DFT results

HSE run on orthorhombic Y3VO6 (Cmc21, No. 36) finished: calculated band gap = 3.08 eV
r²SCAN+U run on monoclinic Ba2YV3O11 (P21/c, No. 14) finished: bulk modulus = 72 GPa
r²SCAN run on cubic Fe2MoAl (Fm-3m, No. 225), (311) facet finished: surface energy = 2.66 J/m2
r²SCAN run on chalcopyrite GaAlAs2 (I-42d) finished: magnetic moment = 0.00 μB/atom
r²SCAN+rVV10 run on tetragonal Al2WO6 (P42/mnm, No. 136), (110) facet finished: semilocal ionisation energy = 8.01 eV, semilocal electron affinity = 6.01 eV
r²SCAN run on YIn2 (I41/amd) finished: calculated band gap = 0.00 eV
r²SCAN run on orthorhombic KCuZnTe2 (Pnma, No. 62) finished: magnetic moment = 0.00 μB/atom
r²SCAN+rVV10 run on hexagonal Gd5Sb3 (P63/mcm, No. 193) finished: volume = 28.3 Å³/atom
r²SCAN run on monoclinic Zr2ZnAs (P21/m, No. 11) finished: bulk modulus = 130 GPa
r²SCAN+rVV10 run on Ba2GeSe4 (Pnma) finished: formation energy = -1.57 eV/atom
HSE run on triclinic BaBr4 (P-1, No. 2) finished: calculated band gap = 2.97 eV
r²SCAN run on trigonal ZrRh3Zn2 (P-3m1, No. 164) finished: bulk modulus = 191 GPa
r²SCAN run on monoclinic Zn2Sb2O7 (C2/c, No. 15) finished: volume = 14.2 Å³/atom
r²SCAN+rVV10 run on orthorhombic Tm5IrSb2 (Pbam, No. 55) finished: density = 10.44 g/cm³, energy above competing phases = 32 meV/atom, states at Fermi level = 0.30 per eV per atom
GGA-PBEsol run on Mn2FeSi (F-43m) finished: magnetic moment = 0.00 μB/atom
r²SCAN run on orthorhombic SrGa2O4 (strontium gallate) (Ama2, No. 40), (100) facet finished: surface energy = 1.03 J/m2